Calculated properties

With optB88-vdW//r2SCAN+rVV10, we obtain for the reaction MoCl5 → MoCl4* + Cl* at a full inhibitor layer of acetone (bound by acetone → C3H5O* + ½ H2; 3.4 per nm²), less one molecule per cell, on bare TiN(100) surface (slab cell with a surface area of 1.78 nm²) (remark: not checked against measurements) a final-state energy with products adsorbed, relative to reactants at infinite separation of -3.12 eV. With transition-state theory on r2SCAN+rVV10, we obtain for the reaction Ge-H* + Ru(tmm)(CO)3 → Ge-Ru(CO)3(tmm·H)* (Ru(tmm)(CO)3 = tricarbonyl(trimethylenemethane)ruthenium) on Ge(100)-(2×1), with one H on each dimer atom (1.28 nm² cell, gas at 10 Pa) (remark: this method missed its lab check on sticking probabilities) a log10 of the net rate per site in s⁻¹ at 150 °C, ignoring competing reactions of -12.3, a log10 of the net rate per site in s⁻¹ at 250 °C, ignoring competing reactions of -9.8, a log10 of the net rate per site in s⁻¹ at 350 °C, ignoring competing reactions of -8.1 and a log10 of the net rate per site in s⁻¹ at 450 °C, ignoring competing reactions of -7.1. Calculations on H2 adsorbed on AlN(0001), with NH2 on three in four of the top Al atoms and NH3 on the rest, carrying the product of N-H* + MoO2(acac)2 → N-MoO(OH)(acac)2* (surface cell area 1.00 nm², p = 10 Pa) with transition-state theory on r2SCAN+rVV10 (remark: not checked against measurements; the polar slab has an unscreened field; the precursor's own reaction is doubtful; the reference surface relaxed to a lower form) yield a log10 of the equilibrium fractional coverage by the intact molecule at 250 °C, ignoring reactions of -7.7. Calculations on the reaction Ru(EtCp)2 → Ru(EtCp)* + EtCp* (Ru(EtCp)2 = bis(ethylcyclopentadienyl)ruthenium) at a full inhibitor layer of butanethiol (bound by BuSH → C4H9S* + ½ H2; 6.1 per nm²) on bare (110) face of tungsten (surface cell area 1.48 nm², p = 10 Pa) with transition-state theory on rev-vdW-DF2//r2SCAN+rVV10 (remark: not checked against measurements; from a constrained structure, not a true saddle; the final products' energy is unknown; the inhibitors move aside, over an unknown barrier; with estimated vibrations) yield a log10 of the net rate per site in s⁻¹ at 150 °C, ignoring competing reactions of -122.9, a log10 of the net rate per site in s⁻¹ at 250 °C, ignoring competing reactions of -99.8 and a log10 of the net rate per site in s⁻¹ at 350 °C, ignoring competing reactions of -84.0. Calculations on the reaction Ru(tmm)(CO)3 → C7H5O3Ru* + H* (by C-H scission; Ru(tmm)(CO)3 = tricarbonyl(trimethylenemethane)ruthenium) on bare Ta(110) (1.23 nm² cell, gas at 10 Pa) with transition-state theory on rev-vdW-DF2//r2SCAN+rVV10 (remark: this method missed its lab check on sticking probabilities; the adsorbed molecule has a nearly broken bond) yield an Arrhenius activation energy of the reaction from the adsorbed state at 250 °C of 0.44 eV and a lg(k/s⁻¹) for the reaction starting from the adsorbed state, 250 °C of 9.0. With transition-state theory on r2SCAN+rVV10, we obtain for tricarbonyl(trimethylenemethane)ruthenium adsorbed on a full inhibitor layer of acetylacetone (enol) (bound by Hacac → C5H7O2* + ½ H2; 3.3 per nm²), less one molecule per cell, on bare (110) face of molybdenum (slab cell with a surface area of 1.54 nm²) (remark: not checked against measurements; it binds more strongly between the inhibitors; rates may be too high at low temperature; with estimated vibrations) a log10(k<sub>des</sub>/s⁻¹) for molecular desorption at 150 °C of 10.7 and a log10(k<sub>des</sub>/s⁻¹) for molecular desorption at 250 °C of 12.5. With HSE06-D3(BJ)//r2SCAN+rVV10, we obtain for ZrCl4 adsorbed on a full inhibitor layer of butanethiol (bound by BuSH + OH* → C4H9S* + H2O; 3.3 per nm²), less one molecule per cell, on a-HfO<sub>2</sub> slab with 6.7 surface OH per nm² (slab cell with a surface area of 1.19 nm²) (remark: not checked against measurements; one patch of a glass that a learned potential made) an energy of molecular adsorption, with negative values meaning bound of -1.92 eV. With transition-state theory on HSE06-D3(BJ)//r2SCAN+rVV10, we obtain for the reaction O-[C6H11]* + MoO2Cl2 → O-MoOCl2(O[C6H11])* at a full inhibitor layer of 3-hexyne (bound by hexyne + H* → C6H11*; 2.8 per nm²) on w-CoO(0001) with a bridging OH density of 5.7 × 10¹⁴ cm⁻² (Co native oxide model) (surface cell area 1.40 nm², p = 10 Pa) (remark: not checked against measurements; an unconfirmed saddle; its electronic state is in doubt; the product can fall back, so it assumes a further step that takes 1 s; with estimated vibrations) a log10 of the net rate per site in s⁻¹ at 250 °C, ignoring competing reactions of -11.3, a log10 of the net rate per site in s⁻¹ at 400 °C, ignoring competing reactions of -11.3 and a log10 of the net rate per site in s⁻¹ at 550 °C, ignoring competing reactions of -11.6. Calculations on the reaction [C6H5O]* + MoCl5 → Cl* + [C6H5O]MoCl4 at a full inhibitor layer of phenol (bound by phenol → C6H5O* + H*; 1.7 per nm²) on a-Si<sub>3</sub>N<sub>4</sub> with an areal density of 4.3 per nm² for NH<sub>2</sub> and 4.3 per nm² for NH (surface cell area 1.16 nm², p = 10 Pa) with transition-state theory on rev-vdW-DF2//r2SCAN+rVV10 (remark: not checked against measurements; from a constrained structure, not a true saddle; its edge-sharing tetrahedra may be unusually reactive; one patch of a glass that a learned potential made; the slab has a lower form; with estimated vibrations) yield a log10 of the net rate per site in s⁻¹ at 250 °C, ignoring competing reactions of -6.8, a log10 of the net rate per site in s⁻¹ at 400 °C, ignoring competing reactions of -5.7 and a log10 of the net rate per site in s⁻¹ at 550 °C, ignoring competing reactions of -5.1. With transition-state theory on r2SCAN+rVV10, we obtain for the reaction N-H* + MoO2Cl2 → N-MoOCl2(OH)* at a full inhibitor layer of butanethiol (bound by BuSH + NH2* → C4H9S* + NH3; 3.4 per nm²), less one molecule per cell, on silicon (100)-(2×1) surface in which every dimer carries one NH<sub>2</sub> group and one hydrogen atom (NH<sub>2</sub> always on the same side of the row) (surface cell area 1.18 nm², p = 10 Pa) (remark: not checked against measurements; the product can fall back, so it assumes a further step that takes 1 s; with estimated vibrations) a log10 of the net rate per site in s⁻¹ at 250 °C, ignoring competing reactions of -10.1, a log10 of the net rate per site in s⁻¹ at 400 °C, ignoring competing reactions of -11.0 and a log10 of the net rate per site in s⁻¹ at 550 °C, ignoring competing reactions of -11.6. With transition-state theory on r2SCAN+rVV10, we obtain for the reaction [C2H5S]* + Hf(NMe2)4 → NMe2* + [C2H5S]Hf(NMe2)3 (Hf(NMe2)4 = tetrakis(dimethylamido)hafnium) at a full inhibitor layer of diethyl disulfide (bound by Et2S2 → 2 C2H5S*; 2.5 per nm²), less one molecule per cell, on bare Ru(0001) (1.57 nm² cell, gas at 10 Pa) (remark: not checked against measurements; an unconfirmed saddle; the separated products may be too high; with estimated vibrations) a log10 of the net rate per site in s⁻¹ at 150 °C, ignoring competing reactions of -13.0, a log10 of the net rate per site in s⁻¹ at 250 °C, ignoring competing reactions of -10.1 and a log10 of the net rate per site in s⁻¹ at 350 °C, ignoring competing reactions of -8.0. Calculations on H2 adsorbed on a full inhibitor layer of pyridine (bound by pyridine → C5H4N* + ½ H2; 4.2 per nm²) on bare (111) face of platinum (slab cell with a surface area of 1.67 nm²) with transition-state theory on optB88-vdW//r2SCAN+rVV10 (remark: r2SCAN+rVV10 missed its lab check on layers' densities and losses) yield a log10(k<sub>des</sub>/s⁻¹) for molecular desorption at 150 °C of 12.9, a log10(k<sub>des</sub>/s⁻¹) for molecular desorption at 250 °C of 12.8, a log10(k<sub>des</sub>/s⁻¹) for molecular desorption at 350 °C of 12.8 and a log10(k<sub>des</sub>/s⁻¹) for molecular desorption at 450 °C of 12.7. Calculations on the reaction RuO4 → RuO3* + O* at a full inhibitor layer of octylphosphonic acid (bound by OctPO3H2 → PC8H18O3* + ½ H2; 5.4 per nm²) on bare (111) face of copper (slab cell with a surface area of 1.48 nm²) with optB88-vdW//r2SCAN+rVV10 (remark: not checked against measurements; a higher saddle may lie on the way; the inhibitors move aside, over an unknown barrier) yield an energy of the transition state with respect to the separated reactants of 1.85 eV, an activation barrier from the adsorbed state of 2.29 eV and an E<sub>TS</sub>(inhibited) − E<sub>TS</sub>(uninhibited), each at its best site of 3.74 eV. Calculations on the reaction [C6H6N]* + GaCl3 → Cl* + [C6H6N]GaCl2 at a full inhibitor layer of aniline (bound by aniline + OH* → C6H6N* + H2O; 4.5 per nm²) on a-Al<sub>2</sub>O<sub>3</sub> slab with 7.2 surface OH per nm² (slab cell with a surface area of 1.11 nm²) with HSE06-D3(BJ)//r2SCAN+rVV10 (remark: not checked against measurements; an unconfirmed saddle; one patch of a glass that a learned potential made; the slab has a lower form) yield an energy of the transition state with respect to the separated reactants of 1.11 eV and an activation barrier from the adsorbed state of 1.75 eV. Calculations on the reaction O-H* + Cu(hfac)2 → O-Cu(hfac)* + Hhfac (Cu(hfac)2 = bis(hexafluoroacetylacetonato)copper) on a-SiO<sub>2</sub> slab with 4.1 surface OH per nm² (slab cell with a surface area of 2.90 nm²) with r2SCAN+rVV10 (remark: one patch of a glass that a learned potential made; the slab has a lower form) yield a length of the Cu-O bond created by the reaction, measured in the product of 1.90 Å. Calculations on an inhibitor layer of aniline (bound by aniline → C6H6N* + ½ H2) on uncovered cubic TaN(100) in a distorted form (slab cell with a surface area of 1.54 nm²) with RPBE//r2SCAN+rVV10 (remark: r2SCAN+rVV10 missed its lab check on layers' densities and losses; its electronic state is in doubt) yield a coverage at saturation, defined by site exhaustion or by further molecules gaining over 1.3 eV less than the first of 3.9 molecules per nm². With transition-state theory on r2SCAN+rVV10, we obtain for the reaction [C4H9S]* + Hf(NMe2)4 → NMe2* + [C4H9S]Hf(NMe2)3 (Hf(NMe2)4 = tetrakis(dimethylamido)hafnium) at a full inhibitor layer of butanethiol (bound by BuSH → C4H9S* + ½ H2; 6.5 per nm²), less one molecule per cell, on bare NiAl(110) surface (surface cell area 0.92 nm², p = 10 Pa) (remark: not checked against measurements; a lower path may exist; a surface atom is drawn up, over an unknown barrier; an inhibitor lifts off the surface, over an unknown barrier; from a constrained structure, not a true saddle; the reference layer relaxed to a lower form; with estimated vibrations) an Arrhenius activation energy of the reaction from the adsorbed state at 250 °C of 3.58 eV, a log10 of the prefactor of the reaction from the adsorbed state in s⁻¹ at 250 °C of 8.5, a lg(k/s⁻¹) for the reaction starting from the adsorbed state, 250 °C of -25.9 and a log10 of the reaction probability at 250 °C of -37.9. With rev-vdW-DF2//r2SCAN+rVV10, we obtain for the reaction O-H* + Ru(EtCp)(dmpd) → O-Ru(EtCp)* + Hdmpd (Ru(EtCp)(dmpd) = (2,4-dimethylpentadienyl)(ethylcyclopentadienyl)ruthenium) on a-TiO<sub>2</sub> slab with 4.1 surface OH per nm² (slab cell with a surface area of 1.46 nm²) (remark: not checked against measurements; one patch of a glass that a learned potential made) an overall energy change from isolated reactants to isolated products (with annealing of the surface) of 0.33 eV. Calculations on the reaction [C5H7O2]* + Zr(NMe2)4 → NMe2* + [C5H7O2]Zr(NMe2)3* (Zr(NMe2)4 = tetrakis(dimethylamido)zirconium) at a full inhibitor layer of acetylacetone (enol) (bound by Hacac + OH* → C5H7O2* + H2O; 3.0 per nm²) on hydroxylated monoclinic ZrO<sub>2</sub>(-111) with 4.5 bridging OH nm⁻² (surface cell area 1.33 nm², p = 10 Pa) with transition-state theory on rev-vdW-DF2//r2SCAN+rVV10 (remark: not checked against measurements; a higher saddle may lie on the way; an unconfirmed saddle; other bonds change too; the product can fall back, so it assumes a further step that takes 1 s; with estimated vibrations) yield a log10 of the net rate per site in s⁻¹ at 150 °C, ignoring competing reactions of -43.5, a log10 of the net rate per site in s⁻¹ at 250 °C, ignoring competing reactions of -39.3 and a log10 of the net rate per site in s⁻¹ at 350 °C, ignoring competing reactions of -36.4. With r2SCAN+rVV10, we obtain for the reaction C2H5O* + H2 → EtOH + H* at a full inhibitor layer of ethanol (bound by EtOH → C2H5O* + ½ H2; 5.4 per nm²) on bare (0001) face of cobalt (slab cell with a surface area of 1.47 nm²) (remark: this method missed its lab check on layers' densities and losses; a bond of the adsorbed molecule is much longer than in the gas) an activation barrier from the adsorbed state of 0.58 eV. With transition-state theory on r2SCAN+rVV10, we obtain for HfCl4 adsorbed on a full inhibitor layer of (dimethylamino)trimethylsilane (bound by SiMe3(NMe2) → SiC5H14N* + ½ H2; 2.0 per nm²), less one molecule per cell, on bare (111) face of rhodium (slab cell with a surface area of 0.99 nm²) (remark: not checked against measurements; r2SCAN+rVV10's magnetism here may be an artefact; with estimated vibrations) an Arrhenius activation energy of molecular desorption at 250 °C of 2.41 eV, a log10 of the frequency factor for molecular desorption in s⁻¹ at 250 °C of 17.5, a log10(k<sub>des</sub>/s⁻¹) for molecular desorption at 150 °C of -11.2, a log10(k<sub>des</sub>/s⁻¹) for molecular desorption at 250 °C of -5.7 and a log10(k<sub>des</sub>/s⁻¹) for molecular desorption at 350 °C of -2.0. Calculations on the reaction Ru(EtCp)* + H2 → RuH* + EtCpH on Cu2O(100) with 5.6 bridging OH per nm² (a model of copper's native oxide), carrying the product of O-H* + Ru(EtCp)(NC4H4) → O-Ru(EtCp)* + pyrrole (1.43 nm² cell) with r2SCAN+rVV10 (remark: not checked against measurements; the precursor's own reaction is doubtful) yield a final-state energy with products adsorbed, relative to reactants at infinite separation of 0.25 eV, a ΔE, separated reactants → separated products of 2.67 eV and an energy required to desorb the gaseous product of 2.42 eV.